Task: estimate the TASK result for orthorhombic ordered MgS0.25Se0.5Te0.25 (Pmm2).
Answer: conduction-band effective mass 0.34 m_e

Q: What does r²SCAN give for triclinic SrAg2GeS3Se (P1)?
A: The conduction-band effective mass is 0.25 m_e.

Task: estimate the PBEsol result for monoclinic ordered Na0.5Li0.5HgI3 (Cm).
Answer: conduction-band effective mass 0.27 m_e

Task: estimate the PBEsol+D3(BJ) result for cubic CaMgSi (F-43m).
Answer: conduction-band effective mass 0.35 m_e